| Crystal | Space group | System | Theory | Result |
|---|---|---|---|---|
| (101̄0) TaMoN₂ surface | #164 | film thickness 7.4 Å | DFT-LDA | vacuum work function 4.67 eV |
| RhCo | #187 | - | r2SCAN meta-GGA | density of states within about 0.4 eV of the Fermi energy 0.818 states/eV per atom; spin polarisation near the Fermi level -41.40 %; largest atomic spin magnetic moment 2.156 μB |